Computed values

compound, symmetry, system, method, remark, result
bulk NiCl2 crystal, R-3m, etch reaction NiCl2(s) + pyridine(g) → NiCl2(py)(g) (py = pyridine), HSE06-D3(BJ)//r²SCAN+rVV10, only r2SCAN+rVV10 has a lab check's verdict, overall ΔE per removed atom 1.12 eV
CHCHC adsorbed on the Ru (0001) facet, -, -, rev-vdW-DF2, this method missed its lab check, energy of formation from CH4(g) and H2(g) 2.56 eV
MoOI4 adsorbed on Si-terminated tetragonal MoSi2(112), -, -, r²SCAN+rVV10//rev-vdW-DF2, "the same calculation in rev-vdW-DF2 missed its lab check on binding energies; the surface itself rearranges; some starts fell apart, so it may be short-lived", "harmonic ΔG_ads at 200 °C, 10 Pa -3.22 eV; harmonic ΔG_ads at 300 °C, 10 Pa -2.92 eV; harmonic ΔG_ads at 400 °C, 10 Pa -2.63 eV"
quartz (silicon(IV) oxide), P3221, "complex formed by an As-on-Si substitution and a Ge-on-Si substitution, charge -1, atom: As with 4 O at 1.80 to 1.98 Å, part of the defect", HSE06 ΔSCF on r²SCAN geometries, such values missed their lab check, ΔEB(As 3d) relative to As_Si (q = +1) -4.85 eV
Si(100)-(2×1) with a monolayer of hydrogen (one H on every dimerized Si), -, "reaction Si-H* + AlMe2(OiPr) → Si-Me* + AlHMe(OiPr) (ligand's swap with surface hydrogen), slab area 1.18 nm² per cell", r²SCAN+rVV10, "its k-points omit Γ, so the gap may be too wide", vacuum-aligned highest occupied eigenvalue of the initial slab -5.25 eV; position of the initial slab's lowest empty electronic state relative to E_vac -3.56 eV; slab HOMO energy vs. vacuum after reaction (any gas-phase product removed) -5.09 eV
Ba2Mg17, R-3m, r2SCAN structure, r²SCAN + spin-orbit coupling + Boltzmann transport with a constant relaxation time, the same calculation in r2SCAN missed its lab check on Hall coefficients for a constant mean free path, "low-field ordinary Hall constant at 295 K for a field applied along the a direction (positive if hole-like) 1.58 ×10⁻¹⁰ m³/C; ordinary weak-field Hall coefficient at 295 K with the field along the c axis (negative for electron-like carriers) 6.40 ×10⁻¹⁰ m³/C; ordinary Hall coefficient R0 in the weak-field limit at 295 K, averaged over directions (negative for electron-like carriers) 3.19 ×10⁻¹⁰ m³/C"
"m-HfO2(001), clean surface", -, "etch step CH3F(g) → CH3 (on 1 O) + F (on 2 Hf) (CH3F breaking its C-F bond), 1.06 nm^2 surface supercell", HSE06-D3(BJ)//r²SCAN+rVV10, "not checked against measurements; the surface is metastable, as it has a lower form", energy barrier from the adsorbed state 1.42 eV; transition state energy with respect to the separated reactants 0.64 eV; barrier height for the reverse reaction 3.34 eV
gas-phase reaction PtF4 → PtF3 + F, -, -, a collision-limit estimate on r²SCAN-D4//PBE0-D3(BJ), not checked against measurements; spin-orbit coupling is treated only roughly, "upper-bound log10 k(p→∞) at 200 °C, with k in s⁻¹ -19.4; upper-bound log10 k(p→∞) at 300 °C, with k in s⁻¹ -13.0; upper-bound log10 k(p→∞) at 400 °C, with k in s⁻¹ -8.5"
YRhGa, Pnma, "r²SCAN meta-GGA geometry, axes labelled c, a, b from longest to shortest", r²SCAN + spin-orbit coupling, -, "a-axis ρ₀λ figure of merit in the constant-mean-free-path approximation 16.3 ×10⁻¹⁶ Ω m²; (ρ₀λ)_b, constant mean free path 9.65 ×10⁻¹⁶ Ω m²; ρ₀λ product along c (constant mean free path approximation) 52.9 ×10⁻¹⁶ Ω m²; resistivity scaling figure of merit ρλ (constant-λ approximation, from orientation-averaged σ) 16.3 ×10⁻¹⁶ Ω m²"
the reaction Ir(CH2CHCH2)3(g) + 21/2 H2(g) → Ir(s) + 9 CH4(g), -, -, CCSD(T) with measured sublimation enthalpies, -, ΔH_rxn(298 K) -9.43 eV
amorphous InGaZnO4 with 6.9 OH per nm², -, "Al atom (in CH3Al; bonded to C, and to 3 O of the surface) of the adsorbed product of the step O-H* + O-AlMe2* → (O)2AlMe* + CH4 (earlier: AlMe3 monomer binds at O-H and loses Me as CH4), coverage 0.86 per nm²", r²SCAN ΔSCF on r²SCAN+rVV10 geometries, "its lab check passed, but had no case like this; one small patch, and a learned potential made the glass; the surface is metastable, as it has a lower form; its calibration, in a metal, may not carry over; the product may have lower forms", "Al 2p3/2 binding energy (referenced to the vacuum level of the adsorbate-free surface, calibrated to one measured line) 78.18 eV"
CuAl, C2/m, "F substituting for Al in an off-center position, the 4i Al position whose shortest interatomic distance is 2.50 Å, to Cu, lattice parameter β = 125°", r²SCAN + defect scattering theory, not checked against measurements, "direction-averaged residual resistivity per atomic percent in the dilute limit 14.3 μΩ cm per at.%; specific residual resistivity along the a axis (dilute limit) 13.5 μΩ cm per at.%; Δρ0,b/c in the dilute limit 15.0 μΩ cm per at.%; c-axis residual resistivity per atomic percent in the dilute limit 12.7 μΩ cm per at.%"